Computed values

* Zn5SSe2Te2 (space group Cm), neutral Te interstitial, 30-atom cell: r2SCAN meta-GGA max. displacement of host atoms 1.421 Å
* SiSe (space group #36): HISS computed E$_{g}$ 1.27 eV
* ZrAuGe$_{2}$ (space group #123), neutral germanium-on-gold antisite defect, 32-atom cell, from the pure elements: SG4 (remark: doubtful: it includes the strain energy of another functional's geometry) defect formation enthalpy ΔH$_{f}$ 0.50 eV
* Zr$_{3}$GeO$_{8}$ (space group #121), neutral lithium interstitial, 24-atom cell: r2SCAN+D3(BJ) net magnetic moment of the simulation cell (spin only) 1 μ_B, maximum site-projected spin moment 0.177 μ_B
* B2 PdAl (space group Pm-3m), Au substituting for Pd, 1 in 16: DFT-LDA (remark: doubtful: it includes the strain energy of another functional's geometry) substitution energy 0.97 eV
* TiPtAu (space group #129): r2SCAN meta-GGA formation energy per atom -0.79 eV per atom
* A15 V$_{3}$Sn, arsenic dopant on a tin site, 1 in 8: r2SCAN meta-GGA density of states within about 0.4 eV of the Fermi energy 1.155 states/eV per atom
* CsRbCa$_{2}$Bi$_{2}$ (space group #99): PET-OMat-S (machine-learned potential) bulk modulus B 15 GPa